Na₂YBiTe₄ in P2/m
functional: r2SCAN meta-GGA
formation energy per atom: -1.12 eV/atom

LaZn₃ in Pmmn
functional: r2SCAN meta-GGA
formation energy per atom: -0.34 eV/atom

MoPd₃ in Pmmn
functional: SevenNet-0 (machine-learned potential)
formation energy per atom: -0.15 eV/atom

LuSbS in I4/mmm
functional: DFT (PBEsol)
formation energy per atom: -1.29 eV/atom